DFT results

non-crystalline MoO3 bearing 4.1 surface OH per nm² as a stand-in for the native oxide of Mo metal in comparison with non-crystalline SiO2 bearing 4.1 surface OH per nm², initial uptake of MoCl5 after the inhibitor trimethoxy(propyl)silane (100 Pa; a layer with a one-molecule gap in each cell wherever it stays), partial pressure of the precursor: 10 Pa; transition-state theory on HSE06-D3(BJ)//r2SCAN+rVV10 (no better than guessing on published processes) (remark: r2SCAN+rVV10 missed its lab check on sticking probabilities; first steps on ideal surfaces, not a film's selectivity; one patch of a glass that a learned potential made; the limits are for a further step that takes 1 s or no time; the slab has a lower form; this approach missed its lab check on selectivity; uptake on SiO2 may be too low; uptake on oxidised Mo is rough); lower limit of log10 of the uptake rate on oxidised Mo over that on SiO2 (250 °C) -4.1; lower limit of log10 of the uptake rate on oxidised Mo over that on SiO2 (400 °C) -3.3; lower limit of log10 of the uptake rate on oxidised Mo over that on SiO2 (550 °C) -2.7; upper limit of log10 of the uptake rate on oxidised Mo over that on SiO2 (250 °C) -1.7; upper limit of log10 of the uptake rate on oxidised Mo over that on SiO2 (400 °C) -1.5; upper limit of log10 of the uptake rate on oxidised Mo over that on SiO2 (550 °C) -1.2